Relaxed structures from a DFT study of these cases:
- Pd in place of one Al atom in the top plane of the Al-terminated Al3Ti(110) surface
- Pd in place of one Al atom 1.1 Å below the Al-terminated Al3Ti(110) surface
- Pd in place of one Al atom 4.0 Å below the Al-terminated Al3Ti(110) surface
- Pd in place of one Al atom 5.4 Å below the Al-terminated Al3Ti(110) surface

They can include metastable forms, forms that only their symmetry keeps from distorting, and reference structures, such as a clean host or a free molecule. Many lattices were held, and may come from another functional. Learned potentials proposed many of the starting structures, and made any amorphous part.

A slab (41 Al, 1 Pd and 12 Ti atoms), relaxed in rev-vdW-DF2 with the first 18 atoms held:
54
Lattice="9.1961 0 0 -4.0263 7.6053 0 0 0 24.3" pbc="T T F"
Al 4.598 0 5.5
Al 6.992 1.268 5.5
Al 0.191 2.535 5.5
Al 2.585 3.803 5.5
Al 4.979 5.07 5.5
Al -1.823 6.338 5.5
Ti 0 0 6.854
Al 2.394 1.268 6.854
Ti 4.789 2.535 6.854
Al -2.013 3.803 6.854
Ti 0.381 5.07 6.854
Al 2.776 6.338 6.854
Al 4.598 0 8.209
Al 6.992 1.268 8.209
Al 0.191 2.535 8.209
Al 2.585 3.803 8.209
Al 4.979 5.07 8.209
Al -1.823 6.338 8.209
Al -0.001 0.002 9.567
Ti 2.394 1.267 9.629
Al 4.79 2.532 9.567
Ti -2.012 3.803 9.635
Al 0.381 5.07 9.562
Ti 2.775 6.337 9.635
Al 4.597 0.001 10.933
Al 6.992 1.267 10.939
Al 0.191 2.534 10.933
Al 2.588 3.798 10.931
Al 4.979 5.07 10.935
Al -1.826 6.342 10.931
Ti 9.183 0.008 12.282
Al 2.395 1.267 12.317
Ti 4.802 2.527 12.281
Al -2.007 3.796 12.322
Ti 0.381 5.07 12.263
Al 2.77 6.344 12.322
Al 0.214 2.541 13.627
Al 2.599 3.795 13.632
Al 4.98 5.07 13.627
Al -1.835 6.346 13.632
Al 0.549 7.6 13.627
Al 6.993 1.268 13.666
Ti 2.395 1.268 15.031
Ti -1.998 3.823 15.012
Ti 2.763 6.318 15.012
Al 9.169 0.038 15.208
Al 4.818 2.498 15.209
Al 0.382 5.07 15.18
Pd 6.993 1.268 16.214
Al 4.666 0.027 16.311
Al 0.125 2.509 16.311
Al 2.572 3.785 16.283
Al 4.98 5.07 16.28
Al -1.807 6.355 16.284

A slab (41 Al, 1 Pd and 12 Ti atoms), relaxed in rev-vdW-DF2 with the first 18 atoms held:
54
Lattice="9.1961 0 0 -4.0263 7.6053 0 0 0 24.3" pbc="T T F"
Al 4.598 0 5.5
Al 6.992 1.268 5.5
Al 0.191 2.535 5.5
Al 2.585 3.803 5.5
Al 4.979 5.07 5.5
Al -1.823 6.338 5.5
Ti 0 0 6.854
Al 2.394 1.268 6.854
Ti 4.789 2.535 6.854
Al -2.013 3.803 6.854
Ti 0.381 5.07 6.854
Al 2.776 6.338 6.854
Al 4.598 0 8.209
Al 6.992 1.268 8.209
Al 0.191 2.535 8.209
Al 2.585 3.803 8.209
Al 4.979 5.07 8.209
Al -1.823 6.338 8.209
Al 0.002 0.001 9.568
Ti 2.394 1.267 9.646
Al 4.786 2.534 9.568
Ti 7.182 3.802 9.632
Al 0.381 5.07 9.55
Ti 2.776 6.338 9.632
Al 6.992 1.267 10.935
Al 0.188 2.538 10.936
Al 2.583 3.806 10.936
Al 4.979 5.07 10.935
Al -1.821 6.334 10.936
Al 0.574 7.602 10.936
Ti 0.381 5.07 12.246
Ti 0.01 0.005 12.275
Al 2.394 1.267 12.341
Ti 4.778 2.529 12.275
Al 7.173 3.797 12.32
Al 2.785 6.343 12.321
Al 6.992 1.267 13.64
Al 0.167 2.572 13.636
Al 2.567 3.842 13.636
Al 4.979 5.07 13.64
Al -1.805 6.298 13.636
Al 0.594 7.568 13.636
Ti 2.394 1.268 15.047
Ti 7.093 3.755 15.026
Ti 2.866 6.386 15.026
Pd 0.381 5.071 15.144
Al 0.041 0.022 15.199
Al 4.747 2.514 15.199
Al 6.992 1.268 16.3
Al 0.162 2.649 16.28
Al 2.506 3.89 16.28
Al 4.979 5.07 16.3
Al -1.745 6.251 16.28
Al 0.599 7.493 16.28

A slab (41 Al, 1 Pd and 12 Ti atoms), relaxed in rev-vdW-DF2 with the first 18 atoms held:
54
Lattice="9.1961 0 0 -4.0263 7.6053 0 0 0 24.3" pbc="T T F"
Al 4.598 0 5.5
Al 6.992 1.268 5.5
Al 0.191 2.535 5.5
Al 2.585 3.803 5.5
Al 4.979 5.07 5.5
Al -1.823 6.338 5.5
Ti 0 0 6.854
Al 2.394 1.268 6.854
Ti 4.789 2.535 6.854
Al -2.013 3.803 6.854
Ti 0.381 5.07 6.854
Al 2.776 6.338 6.854
Al 4.598 0 8.209
Al 6.992 1.268 8.209
Al 0.191 2.535 8.209
Al 2.585 3.803 8.209
Al 4.979 5.07 8.209
Al -1.823 6.338 8.209
Al 9.195 -0.001 9.565
Ti 2.395 1.268 9.643
Al 4.789 2.535 9.578
Ti 7.182 3.802 9.643
Al 0.382 5.07 9.565
Ti 2.775 6.338 9.575
Al 7.008 1.21 10.95
Al 0.19 2.535 10.932
Al 2.568 3.86 10.95
Al 4.94 5.116 10.95
Al -1.823 6.337 10.932
Al 0.609 7.559 10.95
Ti 0.08 0.043 12.258
Al 2.439 1.291 12.334
Ti 4.788 2.536 12.27
Al 7.137 3.778 12.334
Ti 0.3 5.027 12.259
Pd 2.772 6.342 12.409
Al 7.014 1.2 13.641
Al 0.19 2.535 13.637
Al 2.562 3.872 13.64
Al 4.933 5.128 13.64
Al -1.824 6.338 13.637
Al 0.614 7.549 13.641
Ti 2.388 1.265 15.035
Ti -2.009 3.805 15.035
Al 4.787 2.535 15.148
Al 0.385 5.073 15.21
Ti 2.774 6.338 15.187
Al 5.163 7.603 15.209
Al 4.584 0.014 16.303
Al 6.986 1.285 16.303
Al 0.189 2.535 16.294
Al 2.589 3.784 16.302
Al 4.99 5.056 16.302
Al -1.824 6.338 16.294

A slab (41 Al, 1 Pd and 12 Ti atoms), relaxed in rev-vdW-DF2 with the first 18 atoms held:
54
Lattice="9.1961 0 0 -4.0263 7.6053 0 0 0 24.3" pbc="T T F"
Al 4.598 0 5.5
Al 6.992 1.268 5.5
Al 0.191 2.535 5.5
Al 2.585 3.803 5.5
Al 4.979 5.07 5.5
Al -1.823 6.338 5.5
Ti 0 0 6.854
Al 2.394 1.268 6.854
Ti 4.789 2.535 6.854
Al -2.013 3.803 6.854
Ti 0.381 5.07 6.854
Al 2.776 6.338 6.854
Al 4.598 0 8.209
Al 6.992 1.268 8.209
Al 0.191 2.535 8.209
Al 2.585 3.803 8.209
Al 4.979 5.07 8.209
Al -1.823 6.338 8.209
Al -0.016 0.088 9.587
Ti 2.419 1.272 9.609
Al 4.789 2.535 9.57
Ti 7.158 3.799 9.609
Al 0.398 4.982 9.587
Ti 2.775 6.338 9.636
Al 7.031 1.288 10.944
Pd 0.191 2.535 10.917
Al 2.546 3.783 10.944
Al 4.977 5.072 10.934
Al -1.823 6.339 10.927
Al 0.574 7.604 10.934
Al 2.338 1.321 12.295
Ti 4.788 2.536 12.268
Al -1.957 3.75 12.295
Ti 0.397 5.093 12.289
Al 2.775 6.338 12.331
Ti 5.153 7.584 12.29
Al 4.586 0.013 13.637
Al 0.19 2.536 13.574
Al 4.99 5.06 13.638
Al -1.823 6.339 13.62
Al 6.987 1.262 13.658
Al 2.589 3.81 13.658
Ti 2.394 1.27 15.029
Ti 7.182 3.802 15.029
Ti 2.775 6.339 15.055
Al 9.192 0.006 15.188
Al 4.787 2.537 15.18
Al 0.383 5.067 15.187
Al 4.593 0.005 16.292
Al 6.988 1.272 16.309
Al 0.189 2.536 16.254
Al 2.586 3.801 16.309
Al 4.982 5.068 16.292
Al -1.824 6.339 16.274
